First-principles data

1. Cu₄PdNb in F4̄3m, v_{Pd}[0] defect, 24-atom cell, from the pure elements: PBEsol formation enthalpy 3.3 eV
2. Ga₃PAsSb in P1, Cuᵢ[0] defect, 24-atom cell, from the pure elements: LDA (remark: doubtful: it includes the strain energy of another functional's geometry) formation enthalpy 1.5 eV
3. Zn₃Cd₄Se₂Te₅ in R3m, v_{Cd}[0] defect (next to 1 Se and 3 Te), 42-atom cell, from the pure elements: r2SCAN formation enthalpy 2.6 eV
4. Pb4Cd3SnSe8 in Pm, neutral Sn-on-Pb antisite (site 1 of 4), 32-atom cell, from the pure elements: vdW-DF-cx (remark: doubtful: it includes the strain energy of another functional's geometry) formation enthalpy 0.3 eV
5. CaPd3S4 in Pm-3n, neutral Ca vacancy, 32-atom cell, from the pure elements: r2SCAN-L formation enthalpy 6.6 eV
6. NbSrO₃ in I4/mcm, v_{O}[0] defect (4-fold site), 40-atom cell, from the pure elements: PBEsol formation enthalpy 6.1 eV
7. Ti5Ru6Al in Immm, neutral Ti vacancy (site 1 of 3), 24-atom cell, from the pure elements: r2SCAN formation enthalpy 5.2 eV
8. zinc metavanadate in Amm2, Znᵢ[0] defect, 36-atom cell, from the pure elements: r2SCAN formation enthalpy -2.1 eV
9. Au₂InSb in Pm, In_{Au}[0] defect (next to 2 Au, 2 In and 4 Sb), 32-atom cell, from the pure elements: PBEsol formation enthalpy 0.3 eV
10. CuAg₄ in I4/mmm, Ag_{Cu}[0] defect, 25-atom cell, Cu-rich: r2SCAN+SOC formation enthalpy -0.1 eV
11. RuBaSbO₆ in P312, Hᵢ[0] defect, 27-atom cell, from the pure elements: MS-B86bl (remark: doubtful: it includes the strain energy of another functional's geometry) formation enthalpy -0.4 eV
12. In5GaAs3Sb3 in Cm, neutral Sb vacancy (next to 4 In), 36-atom cell, from the pure elements: BEEF-vdW (remark: doubtful: it includes the strain energy of another functional's geometry) formation enthalpy 1.3 eV